DFT results

At the DFT (PBEsol) level, a carbon interstitial defect (C(i)) in zinc blende GeSi (modeled as ordered, net defect charge +1 e, total spin 1/2) (remark: from a small supercell, whose images affect the defect strongly) shows a minimum principal value of the onsite force-constant tensor Φii of the carbon atom of 2.4 eV/Å², an on-site force constant of C along the intermediate principal axis of 19.5 eV/Å² and an on-site IFC of C (stiffest axis) of 30.2 eV/Å².

According to DFT (PBEsol), C on Al's site in α-Al2O3 in R-3c (charge -1) has a minimum principal value of the onsite force-constant tensor Φii of the carbon atom of 9.8 eV/Å², an on-site force constant of C along the intermediate principal axis of 12.3 eV/Å² and an on-site IFC of C (stiffest axis) of 39.6 eV/Å².